First-principles data

Sm₂MgRh₂ in Immm, #71 | the free ion's multiplets | free f ion's effective moment at 300 K 1.6 μB